LAK with a full core hole on r²SCAN geometries predicts that an O atom (of a hydroxyl; neighbours Ga at 1.90 Å (which has 4 O), Ga at 2.04 Å (5 O); H at 0.982 Å; 0.98 Å from the defect) at interstitial H (charge +1; as a hydroxyl; nearest metals Ga at 2.3 Å, Ga at 2.4 Å, Ga at 2.6 Å, Zn at 2.6 Å and Ga at 3.1 Å) in gallium zinc oxide (amorphous, 5 Ga per 1 Zn) (1 eV broadening, energy scale calibrated to ZnO's measured peak) (remark: not checked against measurements; a learned potential made the glass) has a peak cross-section of the O K-edge absorption (the only peak) of 1.71 Mb.
r²SCAN with a full core hole gives the mean spectrum of 48 random O atoms in amorphous In-Ga-Zn oxide (In:Ga:Zn = 5:1:3) (defect-free, 1 eV broadening, energy scale calibrated to ZnO's measured peak) (remark: not checked against measurements; a learned potential made the glass) a peak cross-section of the O K-edge absorption (1st of 2 peaks) of 0.89 Mb and a peak cross-section of the O K-edge absorption (2nd of 2 peaks) of 0.75 Mb.
LAK with a full core hole on r²SCAN geometries predicts that an O atom (neighbours Ga at 1.80 Å (which has 4 O), Ga at 1.90 Å (6 O), Zn at 1.99 Å (4 O)) in gallium zinc oxide (amorphous, 2 Ga per 1 Zn) (defect-free, quenched sample 2, 1 eV broadening, energy scale calibrated to ZnO's measured peak) (remark: not checked against measurements; a learned potential made the glass) has a peak cross-section of the O K-edge absorption (1st of 2 peaks) of 1.27 Mb and a peak cross-section of the O K-edge absorption (2nd of 2 peaks) of 0.74 Mb.
LAK with a full core hole on r²SCAN geometries predicts that an O atom (neighbours Ga at 1.93 Å (which has 4 O), Ga at 1.94 Å (4 O), Ga at 1.97 Å (4 O), Zn at 2.20 Å (4 O); 1.89 Å from the defect) at an O vacancy (charge +2; the missing O was bonded to 2 Ga and 1 Zn; nearest metals Ga at 1.7 Å, Ga at 2.0 Å, Zn at 2.3 Å, Ga at 2.6 Å and Ga at 2.7 Å) in gallium zinc oxide (amorphous, 1 Ga per 1 Zn) (1 eV broadening, energy scale calibrated to ZnO's measured peak) (remark: not checked against measurements; a learned potential made the glass) has a peak cross-section of the O K-edge absorption (1st of 3 peaks) of 1.32 Mb, a peak cross-section of the O K-edge absorption (2nd of 3 peaks) of 1.06 Mb and a peak cross-section of the O K-edge absorption (3rd of 3 peaks) of 0.48 Mb.